Calculated properties

formula & space group & case & method & remark & result \\
\hline
the reaction Pt(CH2CHCH2)2* → Pt(CH2CHCH2)(CH2CHCH)* + H* on Si-terminated PtSi(011) (axes b < a < c) precovered with 17.7 Pt per nm² & - & 1.58 nm² cell & harmonic transition-state theory on optB88-vdW//rev-vdW-DF2 & the same calculation in rev-vdW-DF2 missed its lab check on clean surfaces' barriers; DFT didn't follow the whole path; may be too fast, as any rise to the separated fragments isn't counted & log10 of the reactive sticking probability at 300 °C 0.0 \\
tetragonal perovskite BaTiO3 & - & interstitial Pt atom & HSE06 & the perfect host is probably unstable at 0 K & distance between Pt and its nearest neighbor O in the +4 charge state 1.91 Å; distance between Pt and its nearest neighbor O in the +3 charge state 1.91 Å; distance between Pt and its nearest neighbor O in the +2 charge state 2.01 Å \\
Ti2AlC & P63/mmc & Pt migration by the interstitial mechanism & r2SCAN & not checked against measurements & migration barrier within the (001) plane 0.46 eV; E_m (3D), upper bound 9.30 eV; formation energy of the highest transition state for Pt migration, referenced to bulk Pt -0.47 eV \\
single Au adatom at a close-packed step of Ni(100) & - & - & r2SCAN+rVV10 & - & ΔE(terrace → step foot) -0.242 eV \\
Cl-covered GaAs(110) at a coverage of 3.0 Cl atoms/nm², starting from the clean surface & - & removal of one surface atom as GaCl(g), simulation cell with a 1.35 nm² cross-section parallel to the surface & RPBE//r2SCAN+rVV10 & not checked against measurements; a rebuilt layer, which a real surface needn't reach; an upper bound & energy of removal at the most favourable site found, using surface ligands where any are needed 1.35 eV \\
elementary step Al(CH3)2Cl* → Al(CH3)Cl* + CH3* over the Al/Ir termination of IrAl(110) after deposition of 3.9 Al atoms per nm² & - & 1.02 nm² of surface per periodic cell & r2SCAN+rVV10//rev-vdW-DF2 & the same calculation in rev-vdW-DF2 missed its lab check on clean surfaces' barriers; the saddle is mainly another motion than the bond's breaking; the clean surface's value is doubtful; further bonds break past the saddle & transition-state energy relative to that on the clean surface, both referenced to the gas phase 0.52 eV \\
O vacancy with added 2 H near the interface of La-doped HfO2/SiO2 on Si(001) & - & d = 0.2 Å into a-HfO2 from the first SiO2/HfO2 interface (interface 2) & HISS & one site in one model; a metastable level in HSE06; the same calculation in HSE06 missed its lab check & (+1/0) charge transition level above the Si VBM 0.01 eV \\
second transition state in the aqueous cleavage of the Si-O bond of Si(OH)3-OH by acid hydrolysis with H3O⁺ & - & 6 further explicit waters, etchant at 1 mol/L, associative path; at this point: H transfer & B3LYP-D4/C-PCM & - & r(Si–O_leaving) 1.872 Å; magnitude of the imaginary frequency ν‡ 552 cm^-1 \\
excess sulfur atom in a-Ta2N & - & in one cell, at the most stable site, with nearby atoms Ta 2.38, Ta 2.39, Ta 2.41, Ta 2.47, Ta 2.53, Ta 2.62, Ta 2.93 Å away, without zero-point energy & PBEsol on rescaled r2SCAN geometries & not checked against measurements; a most stable site has a host atom moved to another place, and a lower one may have been missed; a learned potential made the glass & energy of solution per solute atom at the most favorable site with respect to gas-phase triplet S2 -2.77 eV \\
polar orthorhombic HfO2 (space group 29) with cation-site Ho at 6.25% and compensating O vacancies on 1.56% of the O sublattice & - & zero stress, one Hf30Ho2O63 special quasirandom structure (SQS) & HSE06 & not checked against measurements & ⟨ε_∞⟩ 4.36 \\
gaseous Cr(CO)5 & - & name: pentacarbonylchromium & G0W0@ωB97X-D3(BJ)//ωB97X-D3(BJ) & not checked against measurements & binding energy of occupied level 7, counted from the highest, with levels of like energy grouped 15.3 eV; binding energy of occupied level 8, counted from the highest, with levels of like energy grouped 15.8 eV; binding energy of occupied level 9, counted from the highest, with levels of like energy grouped 16.1 eV; binding energy of occupied level 10, counted from the highest, with levels of like energy grouped 16.7 eV; binding energy of occupied level 11, counted from the highest, with levels of like energy grouped 18.4 eV; binding energy of occupied level 12, counted from the highest, with levels of like energy grouped 18.9 eV \\
oxygen transfer to the surface (WO2Cl2* → WOCl2* + O*) on tetragonal WSi2(112) with Si termination and an initial Si adatom density of 14.5 nm⁻² & - & 1.24 nm² of surface per periodic cell & rev-vdW-DF2 & this method missed its lab check on clean surfaces' barriers; the saddle has no imaginary mode on a rigid slab; the search may have missed a lower arrangement of the layer; the saddle is mainly another motion than the bond's breaking & saddle-point energy with respect to the gaseous reactant -1.46 eV; transition-state energy relative to that on the clean surface, both referenced to the gas phase 0.39 eV \\